{"compound": "CuFeO(OH)2F", "space_group": "P1, no. 1", "method": "LDA+U", "spin-spiral rotation angle per unit length (generalized Bloch theorem) [° per nm]": 332}
{"compound": "B11 TiCu", "method": "r²SCAN", "crystallographic density D_x [g cm⁻³]": 6.56, "crystal binding energy relative to isolated atoms [eV per atom]": 4.43, "DOS at the Fermi level [per eV per atom]": 0.584, "lab value": "TiCu (amorphous): density 6.25 g/cm³"}
{"compound": "ScSiBi4", "space_group": "P-3, no. 147", "method": "r2SCAN+rVV10", "crystallographic density D_x [g cm⁻³]": 8.33, "energy relative to competing phases [meV per atom]": 127, "crystal binding energy relative to isolated atoms [eV per atom]": 3.37, "DOS at the Fermi level [per eV per atom]": 0.31}
{"compound": "Mn2VO5", "space_group": "C2/c, no. 15", "method": "HSE06", "computed min. direct gap [eV]": 2.72, "crystallographic density D_x [g cm⁻³]": 4.10, "energy relative to competing phases [meV per atom]": 29}
{"compound": "BaZnPtTe3", "space_group": "Pmn21, no. 31", "method": "r²SCAN", "enthalpy of formation [eV per atom]": -0.93}
{"compound": "alpha-MnMoO4-type CrVO4", "space_group": "C2/m", "method": "r2SCAN+U", "crystallographic density D_x [g cm⁻³]": 3.93, "energy relative to competing phases [meV per atom]": 12}
{"compound": "ErFeZn2", "space_group": "P-1, no. 2", "method": "r²SCAN", "remark": "4f moments left out; the magnetic order is undecided", "highest magnetic moment on any atom [Bohr magnetons]": 2.88, "μ_0M_s [T]": 0.44, "absolute DOS spin polarization at E_F [%]": 17, "energy advantage of parallel spin alignment over the best alternative arrangement [meV per magnetic atom]": 0.0}
{"compound": "Co4GeSi", "space_group": "Pbam", "system": "double counting: fixed, bands: pbesol, kelvin: 600", "method": "PBEsol+DMFT at 600 K with a fixed double counting, paramagnetic", "E_g (DMFT, paramagnetic) [eV]": 0.0, "largest long-lived local moment along one axis in paramagnetic DMFT [Bohr magnetons]": 1.50, "largest single-axis instantaneous local moment from dynamical mean-field theory [Bohr magnetons]": 1.79}
{"compound": "La2PdS5", "space_group": "I4/mmm, no. 139", "method": "r2SCAN+rVV10", "computed band gap [eV]": 0.00}
{"compound": "NaCa5Ni4O12", "space_group": "C2, no. 5", "method": "r2SCAN+U", "enthalpy of formation [eV per atom]": -2.08}
{"compound": "HfAlC", "space_group": "Pmma", "method": "r²SCAN", "atomic volume [Å³/atom]": 13.6}
{"compound": "Na(H2S)(SeH)", "space_group": "C2/m", "system": "(20-1) surface", "method": "r2SCAN+rVV10", "specific surface energy [J/m²]": 0.16}